First-principles data

W cluster with 5 atoms on Cu(111), lowest flat-lying form
functional: r²SCAN+rVV10
shortest W-W distance within the cluster: 2.32 Å
shortest distance to a surface Cu atom: 2.51 Å
net Bader charge on the cluster: 0.95 e
net Hirshfeld spin moment on the cluster: 1.4 μB
adhesion energy against the free cluster frozen in this shape (positive if bound): 12.34 eV

ion-pair production in the gas phase (e + IrCl₂Br → IrClBr⁺ + Cl⁻ + e)
functional: r²SCAN-D4//ωB97X-D3(BJ)
remark: not checked against measurements; a ground state's spin is unsure
thermochemical threshold energy at 0 K: 8.75 eV

the aqueous cleavage of the Si-H bond of SiF3-H by water, 3 further explicit waters, in pure water, associative path
functional: ωB97M-V/SMD//B3LYP-D4
remark: this method missed its lab check
electronic energy of the reactant complex relative to the separated reactants: -13.3 kJ/mol
electronic energy of the first intermediate relative to the separated reactants (adduct): -37.5 kJ/mol
electronic energy of the second transition state relative to the separated reactants (H transfer): -32.3 kJ/mol
electronic energy of the second intermediate relative to the separated reactants (adduct): -43.7 kJ/mol
electronic energy of the third transition state relative to the separated reactants (Si-H breaks and 2 H transfers): 25.3 kJ/mol
electronic energy of the product complex relative to the separated reactants: -97.9 kJ/mol

W at the Σ19 (116) symmetric tilt grain boundary about [11̄0] in bcc Mo, one solute atom per 0.61 nm²
functional: r2SCAN meta-GGA
remark: only its sign was checked against measurements
Rice-Wang change in the work of separation per solute atom (negative if embrittling) (solute at its most stable site on either fracture surface): 0.00 eV
change in the work of separation per area (solute at its most stable site on either fracture surface): 0.00 J/m²

β-silicon nitride, vacancy–carbon defect pair (V(N)–C(Si)), charge 0, Cs symmetry, atom: the defect's C, with 3 N as neighbours
functional: PBEsol at r²SCAN's lattice
single-atom (Einstein) wavenumber (stiffest axis, with all other atoms held): 940 cm-1

amorphous SiO₂ after drying, with 1.4 free OH/nm² and exposed, strained Si centers, In atom (in C2H6In; bonded to 2 C, and to O of the surface) of reacted InMe3 (split into C2H6In (on O) and CH3 (on Si)), coverage 0.69 per nm²
functional: r²SCAN ΔSCF on r²SCAN+rVV10 geometries
remark: not checked against measurements; one small patch, and a learned potential made the glass; the surface is metastable, as it has a lower form; other products may be lower
core-level In 3d5/2 binding-energy shift (relative to In bonded to 3 C in gaseous InMe3): 0.57 eV
initial-state part of the In 3d5/2 shift (relative to In bonded to 3 C in gaseous InMe3): 1.22 eV
final-state (screening) part of the In 3d5/2 shift (relative to In bonded to 3 C in gaseous InMe3): -0.65 eV

bare TiN(100), reaction Ru(EtCp)2 → C14H17Ru* + H* (by C-H scission, on the surface's metal atoms; Ru(EtCp)2 = bis(ethylcyclopentadienyl)ruthenium) at a full inhibitor layer of butanal (bound by butanal → C4H7O* + ½ H2; 5.6 per nm²), less one molecule per cell,, 1.78 nm² cell, gas at 10 Pa
functional: transition-state theory on rev-vdW-DF2//r²SCAN+rVV10
remark: not checked against measurements; a higher saddle may lie on the way; an unconfirmed saddle; with estimated vibrations
Arrhenius activation energy of the reaction from the adsorbed state (250 °C): 2.23 eV
log10 of the rate constant of the reaction from the adsorbed state in s⁻¹ (250 °C): -8.0
log10 of the reaction probability per collision (250 °C): -23.5

a-InGaZnO₄ (cooling rate 3 K/ps), Ga atom (bonded to 4 O; to 5 O without the defect; 2.53 Å from the defect) at an O vacancy (charge +2; the missing O was bonded to 1 In, 2 Ga and 1 Zn; nearest metals In at 2.2 Å, Zn at 2.4 Å, Ga at 2.5 Å, Ga at 2.8 Å and In at 3.1 Å)
functional: HSE06 on r²SCAN geometries
remark: such values missed their lab check; a learned potential made the glass
quadrupole coupling C_Q of ⁷¹Ga: 18.7 MHz

scission of CH₃CC* into CH₂CC* and H* on the (011) face of IrSi terminated by Si (axes b < a < c)
functional: optB88-vdW//rev-vdW-DF2
remark: the same calculation in rev-vdW-DF2 missed its lab check
activation barrier from the adsorbed reactant: 1.13 eV

gas-phase reaction SbCl3(NH2Me) → SbCl3 + MeNH2
functional: a collision-limit estimate on ωB97M-V//PBE0-D3(BJ)
remark: not checked against measurements
log10 of an upper bound on the high-pressure rate constant in s⁻¹ (200 °C): 11.8
log10 of an upper bound on the high-pressure rate constant in s⁻¹ (300 °C): 12.8

otherwise passivated Si(001)-(2×1):Cl surface, reaction SiH3Cl(g) → SiH2Cl* + H* (dissociative adsorption) at the two atoms of one dimer (bare Si and bare Si), 2.36 nm² cell
functional: transition-state theory on r²SCAN+rVV10
remark: this method missed its lab check on barriers
log10 of the rate constant of crossing the barrier in s⁻¹ (from the adsorbed state, 1000 °C): 12.1

monoclinic HfO₂(1̄11), hydroxylated (2.3 nm⁻² terminal OH, 2.3 nm⁻² bridging OH, 2.3 nm⁻² H₂O), etch step *Hf + *OH + HF(g) + H2O(g) → *Hf-F + H2O(g) + H2O(g) (HF turning OH into H2O, with H2O as the proton's relay), 1.31 nm² cell
functional: r²SCAN+rVV10
remark: not checked against measurements; no saddle was found; the barrier from the intact adsorbed state is unknown
activation barrier (from the start of the path): 0.00 eV

gas-phase dissociative electron attachment e⁻ + ScCl2(NEtMe) → ScCl(NEtMe) + Cl⁻
functional: r²SCAN-D4//ωB97X-D3(BJ)
remark: not checked against measurements
thermochemical threshold energy at 0 K: 1.75 eV

a-In–Ga–Zn–O with cation ratio In:Ga:Zn = 1:1:4, O atom (neighbours Zn at 2.08 Å (which has 4 O), Zn at 2.12 Å (5 O), In at 2.15 Å (6 O), In at 2.18 Å (6 O)), defect-free, quenched sample 2, 1 eV broadening, energy scale calibrated to ZnO's measured peak
functional: r²SCAN with half a core hole
remark: such values missed their lab check; a learned potential made the glass
onset of the O K-edge absorption (where the cross-section reaches 0.25 Mb): 531.28 eV
centroid of the O K-edge absorption (over 528 to 548 eV): 538.37 eV
peak energy of the O K-edge absorption (1st of 3 peaks): 533.5 eV
peak energy of the O K-edge absorption (2nd of 3 peaks): 537.0 eV
peak energy of the O K-edge absorption (3rd of 3 peaks): 539.9 eV

bare Rh(111), surface Rh atom (bonded to 9 Rh, and to Ru of the adsorbate; level with the adsorbate-free surface's top heavy atom; one of 3 alike) beside the adsorbed product of the step RuCp2 → Ru(C5H5)* + C5H5*, coverage 1.01 per nm²
functional: RPBE ΔSCF on r²SCAN+rVV10 geometries
remark: its lab check passed, but had no case like this; the product may have lower forms
core-level Rh 3d5/2 binding energy (from the Fermi level, calibrated to one measured line): 307.05 eV
core-level Rh 3d5/2 binding-energy shift (relative to the substrate's own line): -0.17 eV

protonolysis reaction Al(CH₃)₃ + CH₃CH(CH₃)OH → Al(CH₃CH(CH₃)O)(CH₃)₂ + CH₄ in the gas phase
functional: transition-state theory with Eckart tunneling on ωB97M-V//ωB97X-D3(BJ)
remark: this method missed its lab check on rates; overstated, as the saddle lies below the reactants
log10 of the rate constant in cm³ molecule⁻¹ s⁻¹ (100 °C, high-pressure limit): -12.4
log10 of the rate constant in cm³ molecule⁻¹ s⁻¹ (200 °C, high-pressure limit): -12.9
log10 of the rate constant in cm³ molecule⁻¹ s⁻¹ (300 °C, high-pressure limit): -13.3
log10 of the rate constant in cm³ molecule⁻¹ s⁻¹ (400 °C, high-pressure limit): -13.5

reaction Ru(dmbd)(CO)* → Ru(CO)* + dmbd* on Ru(10-15), dmbd: 2,3-dimethylbutadiene
functional: RPBE//rev-vdW-DF2
remark: this method puts whole depositions too far uphill
reaction energy (each species adsorbed separately): -0.50 eV

the gas-phase dissociation As(SiMe3)Cl2⁺ → As(SiMe3)Cl + Cl⁺
functional: ωB97M-V//ωB97X-D3(BJ)
remark: not checked against measurements
dissociation energy at 0 K: 8.02 eV

3C-silicon carbide, platinum interstitial defect (Ptᵢ), with the pure elements as reservoirs
functional: HSE06 hybrid DFT
remark: a lower state may be missing; a hybrid suits this metal reservoir poorly; not checked against measurements
formation energy with Fermi level in mid gap: 8.22 eV
most stable charge with Fermi level in mid gap: 1 e
formation energy with Fermi level at valence band top (charge +2): 6.28 eV
formation energy with Fermi level at valence band top (charge +1): 7.11 eV
formation energy with Fermi level at valence band top (charge 0): 8.29 eV

adsorbate-free Ir(111), Cl atom (in Cl2Ga; bonded to Ga, and to Ir of the surface) of reacted GaCl3 (split into Cl2Ga (on Ir) and Cl (on Ir)), coverage 0.98 per nm²
functional: r²SCAN on r²SCAN+rVV10 geometries
remark: other products may be lower
Bader charge of Cl (ground state): -0.48 e
Bader charge of Cl (with the core hole, counting its charge): 0.01 e
adsorbate's gain of Bader electrons with the core hole (which overstates the charge transfer): 0.65

transition state for diffusion of P into the Al-terminated γ-TiAl(110) surface, indices of the four-atom cell, 1.5 P atoms/nm², between its most stable site on the surface and that up to 2.15 Å deep
functional: rev-vdW-DF2
remark: the saddle leads to a state with a displaced host atom
vibrational frequency of P in the fixed host (lower of two modes across the path): 245 cm⁻¹
vibrational frequency of P in the fixed host (higher of two modes across the path): 349 cm⁻¹

a-Al₂O₃/bixbyite In₂O₃(001), O atom (bonded to 2 Al at 1.77 to 1.79 Å and 2 In at 2.23 to 2.46 Å; 4.4 Å from the defect's centre; at the interface) at an O vacancy (charge +2; 1.2 Å into the amorphous Al2O3 from the interface) in a stack
functional: PBEsol ΔSCF on HSE06 geometries
remark: atoms' shifts narrowly missed their lab check; one small model of the interface
final-state (screening) part of the O 1s shift (relative to the mean line inside the bixbyite In2O3 without the defect): 0.91 eV

180° wall with an (010) wall plane in the polar o-phase (Pca2_1) of Hf₀.₅Zr₀.₅O₂, with the tetragonal pattern kept and the polar layers in register, cations ordered in planes that alternate along c, at -2% biaxial strain across the polar axis
functional: r2SCAN meta-GGA
remark: not checked against measurements
wall energy: 420.9 mJ/m²
barrier for the whole wall to move one step (with oxygen staying in its cation tetrahedron): 24.1 mJ/m²
change in polarization across the wall (with oxygen staying in its cation tetrahedron): 117.6 μC/cm²

pair of neutral N and Zr atoms in vacuum, lowest electronic state found, head-on collision, by centre-of-mass energy
functional: scalar-relativistic CCSD(T)
remark: not checked against measurements; less sure, as one determinant describes the pair poorly
distance of closest approach (at 100 eV): 0.827 Å